Simulation summary

Calculations on a hydroxyl's O at an O vacancy holding two H (charge +2) in amorphous phase of In-Ga-Zn-O with 1:2:1 cation stoichiometry with HSE06 on r²SCAN geometries (remark: such values missed their lab check; a learned potential made the glass; some sites include a lasting rearrangement of the glass) yield a mean absolute ¹⁷O NQCC (C_Q) of 8 oxygen sites of 5.83 MHz, a 8-site minimum of the magnitude of C_Q = eQV_zz/h for O-17 of 4.29 MHz, a largest absolute ¹⁷O quadrupole coupling constant C_Q among 8 sites of 6.76 MHz and a variability (1 SD) in the magnitude of the ¹⁷O QCC (C_Q) across 8 sites of 0.74 MHz.

With TASK, we obtain for near-interfacial V_O defect with one S atom added, a-Al2O3 on a-InGaZnO4 (distance from interface 1 into the amorphous Al2O3: 5.1 Å) (remark: one site in one model; shallow levels aren't counted; the passivant doesn't stay bonded at the defect; the defect moves or rebonds away from this site; includes a wider rearrangement of the stack; a more oxidized form may be more stable) a q(E_F = E_VBM), a-InGaZnO4 of 6 e.

Calculations on the gallium–hydrogen complex (Ga_Hf–H_i) in ordered Hf0.5Zr0.5O2 [Pc, No. 7] (polar orthorhombic phase, Hf and Zr in alternate (001) planes, charge +1, spin 1/2, about C1 symmetry, nucleus: Hf with 7 O at 2.09 to 2.29 Å, 3.49 Å from the atom with the most spin) with HSE06 (remark: a lower, rearranged state exists; the isotropic part lacks core polarization) yield an isotropic hyperfine coupling constant of ¹⁷⁷Hf of -11.8 MHz and a ¹⁷⁷Hf dipolar HFC A_dip (A∥ = A_iso + 2A_dip) of -0.34 MHz.

Calculations on a Ga atom (bonded to 4 O; 3.54 Å from the defect) at an O vacancy holding two H (charge 0; as two H on metals; the missing O was bonded to 2 Ga and 1 Zn; nearest metals Ga at 1.8 Å, Ga at 2.4 Å, Zn at 2.6 Å, Ga at 3.0 Å and Ga at 3.6 Å) in amorphous phase of In-Ga-Zn-O with 1:4:1 cation stoichiometry with r2SCAN (remark: not checked against measurements; a learned potential made the glass; includes a lasting rearrangement of the glass; with the core hole its sign may differ) yield an initial-state Ga 1s core-level binding energy shift relative to the Ga average in the defect-free film of 0.11 eV and a Ga 1s binding energy shift in the initial-state approximation, relative to the same atom without the defect of 0.24 eV.

With r²SCAN molecular dynamics, we obtain for one impact of a neutral 25 eV Ar atom on amorphous Al2O3 (bare surface) (normal impact, in-plane distance from the aim point 0.79 Å for O (depth 0.6 Å) and 0.88 Å for Al (depth 1.2 Å), sample at 0 K, depths referenced to the topmost host atom, negative outward) (remark: one trajectory, not a mean; a learned potential made the glass) a shortest projectile–atom distance in the 1.2 fs snapshot of 3.36 Å, a shortest projectile–atom distance in the 7.1 fs snapshot of 2.73 Å, a shortest projectile–atom distance in the 13.1 fs snapshot of 2.14 Å, a shortest projectile–atom distance in the 19.5 fs snapshot of 1.74 Å, a shortest projectile–atom distance in the 27.5 fs snapshot of 1.62 Å and a shortest projectile–atom distance in the 31 fs snapshot of 1.68 Å.

Calculations on the nitrogen–zinc complex (N_O–Zn_Ga) in indium gallium zinc oxide [P2/m, No. 10] (cation-ordered structure, O site coordinated by 1 Ga + 3 In, average distance 2.15 Å, total magnetic moment 1 μB for q = +3 and 2 μB for q = +2, metastable configuration for q = +2) with DD-r²SCAN + one-dimensional multiphonon theory with HSE06 coupling (remark: it has rearranged away from the named sites; an unsure charge correction; from an extrapolated curve; near or past the s-wave limit, so it only shows fast capture; such values missed their lab check badly, and real capture can be far faster) yield a direct nonradiative multiphonon electron capture cross section at room temperature, initial charge state +3 of 8.3e-12 cm².

With r²SCAN+rVV10, we obtain for the reaction Si-CH3 + HBr → Si-Br + CH4 of one molecule with one Si-CH3 bond in OSG (SiCOH) with one methyl group per Si atom (modeled as Si22C22O33H66) (at one 1.85 Å bond picked for a low product, with the attacked Si bonded to 2 O and 2 C, and the leaving C to 3 H and 1 Si at angles of 111°, 111° and 112° to the bond, with the molecule beside it, before it reacts) (remark: the glass is a bond-switching model) an atoms-in-molecules (AIM) charge on the Si undergoing attack of 3.04 e, a partial charge (Bader) on the leaving C of -0.74 e, a Bader charge on the Br atom of the molecule of -0.16 e and a Bader charge on the transferred H atom of 0.18 e.

With r²SCAN molecular dynamics, we obtain for the recoil ejection of GaCl3 from the surface of clean GaAs(110) surface after addition of 8.9 Cl/nm² (center-of-mass impulse on GaCl3 along the outward normal, with its Ga atom 1.78 Å below the highest atom and 1 Ga-Cl bond to the substrate, cell area 1.35 nm², T = 0 K) (remark: not checked against measurements; may be off, as the trajectory didn't conserve energy well; may be lower, as a weaker kick's trajectory was cut short; the threshold for a recoil of one of its atoms alone could be quite different) a threshold energy for recoil ejection of 0.665 eV and a ratio of the recoil energy threshold to the removal energy with atoms held fixed of 0.73.